First-principles data

DFT (r2SCAN) gives LuPt2Zn3 (P6/mmm) a density of 12.67 g/cm³, an energy above competing phases of 8 meV/atom, a cohesive energy of 4.12 eV/atom and a states at Fermi level of 0.47 per eV per atom.
DFT (r2SCAN) gives Nb3N4 (I-4m2) a formation energy of -1.13 eV per atom.
hybrid DFT (HSE06) predicts that monoclinic Na2SO4 (C2) has an electronic permittivity of 2.04, a lowest optical vibration at Γ of 97 cm⁻¹, a highest vibration at Γ, with the longitudinal shift of 1239 cm⁻¹ and a polar coupling factor 1/ε∞ − 1/ε0 of 0.336.
DFT (r2SCAN) gives rhombohedral BaZr2SnO6 (R3m) a formation energy of -3.11 eV per atom.